The (001) surface of Ti5NbAl6 (Immm) (11.9 Å film) was studied in r2SCAN meta-GGA, where its surface energy equals 1.75 J m⁻².
Within DFT (PBEsol), Ga substituting for Ge in Ni5GeSi (P4/mmm) (1 in 4) is found to have a substitution energy E_sub of 0.08 eV.
the (101) SrNi2Ge2 surface (I4/mmm) (7.6 Å film) was studied in r2SCAN meta-GGA, where its average nearest-neighbor distance equals 2.428 Å, its extent of the slab's atomic coordinates along the surface normal equals 6.476 Å and its min. internuclear distance equals 2.261 Å.
Within DFT (PBEsol), Cs3Ag2Cl3Br2 (I4/mmm) is found to have a cell volume per atom of 35.3 Å^3/atom.
Within rev-vdW-DF2, a 2D form of TaMoReS6 (Cm) (1 layer) is found to have a formation energy per atom of -0.95 eV per atom.
Cr4AgZnTe2Se6 (R3m) was studied in DFT (PBEsol), where its cell volume per atom equals 21.6 Å^3/atom.
the (110) Zr2TiCu surface (P4/mmm) (8.7 Å film) was studied in HSE06 hybrid DFT (remark: doubtful: it includes the strain energy of another functional's geometry), where its surface energy equals 1.72 J m⁻².
Within DFT-LDA, a Ge substitutional on S (Ge_S) in orthorhombic SiS2 (1 in 24) (remark: doubtful: it includes the strain energy of another functional's geometry) is found to have a substitution energy E_sub of 2.73 eV.